formula; system; functional; remark; d(Cl_ads–Ti_surf), shortest [Å]; height of the precursor Mo atom above the topmost heavy atom of the undisturbed layer [Å]; net charge of the adsorbed molecule by Bader charge analysis [e]
bare TiN(100); "MoCl5 adsorbed on a full inhibitor layer of 1,3-diisopropylimidazol-2-ylidene (bound by IiPr → C9H15N2* + ½ H2; 1.7 per nm²), 1.78 nm² cell"; r²SCAN+rVV10; its electronic state is in doubt; 2.53; -0.4; -1.59